crystal	symmetry	case	functional	remark	result
(100) SrZnGa surface	Imm2	slab thickness = 9.2 Å	DFT-r2SCAN	-	electron work function 3.4 eV
ZrTi4VN6	P1	-	r2SCAN+D3(BJ)-ATM	-	DOS within ~0.4 eV of EF 0.432 states/eV per atom
periclase (MgO)	-	substitutional selenium impurity at the magnesium site, 1/27 substitution	DFT-r2SCAN	-	a 4.243 Å; average distance from the impurity site to the 6 nearest atoms 2.291 Å; volume change per atom 2.736 %
YRu2Zn2C	P4/mmm	-	optB88-vdW	-	DOS within ~0.4 eV of EF 0.475 states/eV per atom
Pb4Si4Ge5C3	Imm2	-	DFT-PBEsol	-	theoretical electronic band gap 0.0 eV
TaNb3W3Mo	R3m	neutral molybdenum on the niobium site (next to 6 Nb and 2 W), 32 atoms per supercell	DFT-r2SCAN	-	mean radial displacement of the defect's first coordination shell (positive outward) -0.025 Å; maximum host-atom displacement 0.029 Å
CaTaIr	P4/nmm	-	r2SCAN-L	doubtful: it includes the strain energy of another functional's geometry	formation energy per atom -0.5 eV/atom
TiNbFe4	P-3m1	(10-10) surface, 4.0 Å film	DFT-PBEsol	doubtful	surface formation energy 3.1 J m-2
Cd4SeTe3	Pc	neutral Cd vacancy (site 1 of 4), 32-atom cell, from the pure elements	DFT-r2SCAN	doubtful: it includes the strain energy of another functional's geometry	formation energy 2.8 eV
Fe6CoPd5	Immm	-	DFT-PBEsol	-	speed of sound (longitudinal, polycrystalline) 5.583 km s⁻¹; polycrystalline shear wave velocity 2.913 km s⁻¹; θD^el 414.6 K
Hg5O4Br2	Ibam	substitutional indium impurity at the mercury site (site 1 of 3), 1/20 substitution	DFT-HSE06	-	theoretical widest gap in the density of states around EF 0.841 eV; theoretical energy gap between occupied and unoccupied states 0.000 eV
CsErS2	R-3m	-	DFT-r2SCAN	-	highest spin moment of any atom 2.800 Bohr magnetons